Computed values

Formula; Case; Method; Distance from Ni to Si (the 3 nearest Si) [Å]; Distance from Ni to Si (the 4th to 6th nearest Si) [Å]
Si; Ni_i, charge-neutral; DFT-r2SCAN; 2.29; 2.36